Computed values

Formula; System; Functional; Shortest distance from the central gallium atom to a ligand chlorine atom [Å]; Maximum Ga–Cl distance (central atom to ligand) [Å]; Ga–N interatomic distance [Å]; Cl–Ga–Cl valence angle [degrees]; Minimum Cl-Ga-N angle [degrees]; Largest angle subtended at Ga by Cl and N [degrees]
gaseous GaCl2(hmds)⁻; doublet, anion of: (bis(trimethylsilyl)amido)dichlorogallium; ωB97X-D3(BJ); 2.268; 2.282; 1.931; 105; 106; 111